Calculated properties

Q: What does DFT-HSE06 give for the F_O–N_i pair in monoclinic HfO2 [P21/c, monoclinic] (remark: F_O–N_i can rearrange into a lower defect; N_i can rearrange into a lower defect)?
A: The complex binding energy ((F_O-N_i) (q = +4) from F_O (q = +1) + N_i (q = +3), > 0 is attractive) is -0.37 eV, the complex binding energy ((F_O-N_i) (q = +3) from F_O (q = +1) + N_i (q = +2), > 0 is attractive) is -0.20 eV, the complex binding energy ((F_O-N_i) (q = +2) from F_O (q = +1) + N_i (q = +1), > 0 is attractive) is -0.07 eV and the complex binding energy ((F_O-N_i) (q = 0) from F_O (q = +1) + N_i (q = -1), > 0 is attractive) is 0.58 eV.